First-principles data

* MnCeK2O4 in P2/c, temperature: 300: r2SCAN+U 4-phonon to total scattering rate ratio τ_4ph⁻¹/τ_tot⁻¹ for heat-carrying modes (phonon BTE, r2SCAN+U, 300 K) 12.4 %, r2SCAN+U BTE phonon MFP at 50% thermal conductivity accumulation at 300 K 12.2 nm
* Co2Fe2Ge(11-20) surface in R-3m: r2SCAN vacuum work function 4.77 eV
* ZnBaOSe in P63mc: HSE06 calculated bandgap 3.07 eV
* In3Se4 in R-3m: PBEsol ΔH_f -0.50 eV atom⁻¹
* Sc2RhIn in Fm-3m: r2SCAN bulk modulus 107 GPa
* VSnO4 in Cmmm: r2SCAN+U with independent particles and r2SCAN+U's gap polarization anisotropy of the absorption onset 0.18 eV, high-frequency dielectric constant ε_∞ in the independent-particle approximation 6.10, α(589 nm) 1.34 per μm, photovoltaic efficiency limit for an absorber thickness of 50 nm 6.8 %
* ZnCu2SiTeS3 in Cm, temperature: 300: HSE06 κ_L along c at 300 K (HSE06, phonon BTE) 4.73 W/mK
* Pt4CaNa in F-43m: r2SCAN net magnetic moment μ 0.00 Bohr magnetons per atom
* PaRb2F7(10-1) surface in C2/c: r2SCAN surface energy γ 0.23 J m⁻²
* beta-magnesium silicide: Boltzmann equation in r2SCAN ratio of coherence conductivity κ_c to total lattice thermal conductivity κ_L at 300 K (BTE with the r2SCAN functional) 1.04 %, ratio of largest to smallest principal lattice thermal conductivity at 300 K from the phonon Boltzmann equation at the r²SCAN level 1.00, κ_lat along the lowest-conductivity axis (T = 300 K, r²SCAN) 12.44 W/mK, mean relative phonon linewidth at 300 K (BTE, r2SCAN) 1.39 %, average lattice thermal conductivity at 300 K from the Boltzmann transport equation with r2SCAN 12.44 W/mK; vs measured: thermal conductivity = 7.9 W/(m K) (298 K, lattice part)
* Ru3Ba2O8 in C2/m: r2SCAN volume per atom 15.0 Å³/atom
* TaHf4ScGe4 in P4/m: r2SCAN density 11.08 g/cm3, energy relative to competing phases 39 meV/atom, E_coh 6.01 eV atom⁻¹, density of states at the Fermi level 0.58 per eV per atom
* Zr2Ca3O7 in Cmcm: r2SCAN+rVV10 volume per atom 13.5 Å³/atom
* Mn8Ge in Fmmm: r2SCAN net magnetic moment μ 0.00 Bohr magnetons per atom
* Pd3Mn2 in I4/mmm: r2SCAN+DMFT at 600 K with a fixed double counting, paramagnetic, with an assumed rate for phonons thermopower at 600 K from DMFT 34.1 μV/K
* La2Pt3Si5 in Ibam: phonons alone in r2SCAN, at 300 K mean free path of conduction electrons at 300 K with the r2SCAN meta-GGA 7.4 nm
* Cu2SrO2 in I41/amd: PBE0 total (electronic + ionic) dielectric constant 13.7
* HgMgTe2 in I-42d, temperature: 600, bands: hse06, carriers: electrons, doping: 19: strained cells' stresses (r2SCAN+rVV10) P-wave modulus M as provided to AMSET 58 GPa
* V2MnO5 in Cmcm, start: r²SCAN: G0W0@r2SCAN E_g (G0W0/r2SCAN) 2.91 eV, G0W0/r2SCAN lowest spin-allowed direct bandgap 2.91 eV, CBM spin splitting (G0W0, r²SCAN starting point) 0.00 eV, energy separation between the spin-up and spin-down valence band maxima in single-shot GW starting from r2SCAN 0.00 eV
* ZnMg2Te3 in Imm2: r2SCAN+rVV10 density 4.35 g/cm3, energy relative to competing phases 15 meV/atom, E_coh 2.99 eV atom⁻¹
* monoclinic potassium holmium double tungstate: HSE06 electronic part of the relative permittivity (ε_el) 3.82, lowest zone-center optical phonon frequency 66 1/cm, frequency of the highest optical mode at the Γ point (LO–TO splitting included) 968 1/cm
* RuY6Se5(10-1) surface in C2/m: r2SCAN vacuum work function 2.93 eV
* monoclinic Cu2SiS3(021) surface in Cc: r2SCAN+rVV10 (remark: may be polar) surface energy γ 0.70 J m⁻²
* SnNaS2 in R-3m: r2SCAN+rVV10 net magnetic moment μ 0.00 Bohr magnetons per atom